First-principles data

Formula	Symmetry	Case	Theory	Result
BaCa3S4	Cmmm	Imma order	PET-OMat-S (machine-learned potential)	volume 26.0 Å3/atom
HfPt$_{4}$Te$_{10}$	C2/m, monoclinic	at 3 GPa	rev-vdW-DF2	volume 25.1 Å3/atom
Nb$_{2}$Mo$_{2}$AgCu$_{3}$	P4mm, tetragonal	-0.8% biaxial strain in the (001) plane	r²SCAN	volume 15.1 Å3/atom
ZrTi$_{2}$PtSi$_{4}$	Pm, monoclinic	+0.8% biaxial strain in the (001) plane	r²SCAN	a-axis length 4.945 Å; cell length b 3.722 Å; cell parameter along the c axis 7.019 Å; mass density 6.354 g/cm³; nearest-neighbor distance averaged over all atoms 2.477 Å; shortest center-to-vertex distance in the Ti coordination polyhedron 2.540 Å
Ni$_{9}$GeSb$_{2}$	P4/mmm, tetragonal	-1% uniaxial strain along [001]	PBEsol	volume 11.9 Å3/atom
CTi$_{2}$	P$\bar{3}$m1, trigonal	-	HSE06	elastic stiffness constant C$_{13}$ 45.85 GPa; elastic stiffness constant C$_{33}$ 292.2 GPa; elastic stiffness constant C$_{44}$ 31.42 GPa; Hill-averaged Poisson ratio 0.290
Mn3Co3Ni2	Immm	-	r²SCAN	average DOS within approximately ±0.2 eV of the Fermi level 1.048 states/eV per atom; spin polarization ratio near the Fermi energy 9.18 %; largest local spin magnetic moment μ$_{spin}$ 3.161 μ_B
TaNb$_{3}$Mo$_{3}$Al	R3, rhombohedral	+1.5% biaxial strain in the (11-20) plane	r²SCAN	cell parameter along the c axis 9.005 Å; mass density 9.414 g/cm³; nearest-neighbor distance averaged over all atoms 2.631 Å; shortest center-to-vertex distance in the Mo coordination polyhedron 2.549 Å; longest Mo bond length in the first coordination shell 3.211 Å; perpendicular strain ε$_{⊥}$ along the (11$\bar{2}$0) normal -1.314 %